At the TASK level, Ga on Al's site near the interface of amorphous Al2O3 on amorphous InGa3Zn2O8 (0.3 Å into the amorphous Al2O3 from interface 2, at a site bonded to 4 O) (remark: one site in one model; one charge is only metastable; the glass itself may hold the carrier; the same calculation in HSE06 missed its lab check) shows a transition level above valence band of amorphous InGa3Zn2O8 (+1/0) of -0.14 eV.

According to HISS, O vacancy with added S near the amorphous HfO2/amorphous InGa3Zn2O8 interface (z = 0.7 Å into amorphous InGa3Zn2O8, with z = 0 at interface 1) (remark: one site in one model; a metastable level in HSE06; includes a wider rearrangement of the stack; the same calculation in HSE06 missed its lab check) has a transition level above valence band of amorphous InGa3Zn2O8 (+5/+4) of 2.37 eV.